1. GaYSi2 (space group P4/mmm, #123): MS-B86bl density of states within about 0.2 eV of the Fermi energy 0.367 states/eV per atom
2. InScCu2S3Te (space group P1, #1): HISS calculated band gap 2.6 eV
3. W4NbSc (space group F-43m, #216): DFT-PBEsol free-carrier plasma energy averaged over all directions 4.531 eV, direction-averaged ρλ 16.14 10⁻¹⁶ Ω m², Hill-averaged Poisson ratio 0.319, polycrystalline longitudinal elastic wave velocity vl 5.064 km s⁻¹, polycrystalline shear wave velocity 2.613 km s⁻¹, Debye characteristic temperature from elastic data 335.6 K
4. Y2SbSe (space group P4/mmm, #123): MS-B86bl E_f -1.5 eV atom⁻¹
5. IrMoGe (space group Imma, #74): HISS density of states within about 0.2 eV of the Fermi energy 0.393 states/eV per atom
6. Ti4ZnCoN2 (space group Amm2): OFR2 calculated band gap 0.0 eV
7. NbV2Fe3Ir3Ni3 (space group P-1): DFT-PBEsol (remark: doubtful) enthalpy of mixing ΔH_mix from the Pmmm end members VFeIrNi and NbFeIrNi 11.03 meV per atom, Hill-averaged Poisson ratio 0.271, polycrystalline longitudinal elastic wave velocity vl 5.899 km s⁻¹, polycrystalline shear wave velocity 3.304 km s⁻¹, Debye characteristic temperature from elastic data 474.2 K
8. AlGaNbTi (space group Pmmm, #47), (100) biaxial strain, ε = +2%: vdW-DF3-opt2 density of states within about 0.2 eV of the Fermi energy 0.516 states/eV per atom, average band velocity magnitude at EF 5.139 10⁵ m/s, strain energy 4.153 meV per atom, average in-plane normal stress (+ tensile, − compressive) 2.392 GPa
9. Cd5BeS4Se2 (space group Cm, #8): DFT (r2SCAN) harmonic average of the effective mass of holes over crystal directions 0.437 m0
10. GaHf3N2 (space group Immm, #71): r²SCAN+SOC calculated band gap 0.0 eV
11. NiIr2Ba (space group R3m, #160): MVS density of states within about 0.2 eV of the Fermi energy 0.933 states/eV per atom, average band velocity magnitude at EF 1.079 10⁵ m/s
12. ZnCdAl4O8 (space group C2/m): DFT-PBEsol cell volume per atom 10 Å3/atom